1. Si at the Ga site near the Si$_{3}$N$_{4}$-on-GaN polar-face interfaces, 1.5 Å into the GaN from interface 2, the N face, (000-1), of GaN against Si3N4, at a site bonded to 4 N: HISS (remark: one site in one model; shallow levels aren't counted) stable charge state for E$_{F}$ from E$_{V}$ to E$_{C}$ in GaN 1 e
2. a Ga dangling bond (backed by three N) with added F near the interface of SiO2 on GaN(1-100), 0.7 Å into the GaN from interface 2: r²SCAN (remark: one site in one model; shallow levels aren't counted; a lower structure may be missing) stable charge state for E$_{F}$ from E$_{V}$ to E$_{C}$ in GaN 0.00 e